r²SCAN gives CuSe (P-3m1) an E_compound − E_competing phases of -21 meV per atom.

r²SCAN gives Be3HCO3(OH) (Pm) an E_compound − E_competing phases of 89 meV per atom.

r²SCAN gives NaScO2 (P63/mmc) an E_compound − E_competing phases of 18 meV per atom.

r2SCAN+rVV10 gives CsPaO3 (Fd-3m) an E_compound − E_competing phases of 19 meV per atom.